Crystal	Symmetry	Functional	Energy separation between the two highest valence bands [eV]
PaCu₅ intermetallic	F4̄3m, No. 216	r2SCAN meta-GGA	0.59
LiGaF4	Cmmm	r2SCAN meta-GGA	0.22
cesium silver telluride CsAg₅Te₃	P4₂/mnm, No. 136	r²SCAN+rVV10	0.00
ThP₂S₆	P4₂/m, No. 84	r²SCAN+rVV10	0.00